Simulation summary

We ran HSEsol on TeSe₅ (space group C2, no. 5) (C2-ordered, unlike-pair fraction 17%) (remark: doubtful: it includes the strain energy of another functional's geometry) and found that its E_rel (reference: C2 ordering, 33% unlike pairs) is 2.772 meV atom⁻¹.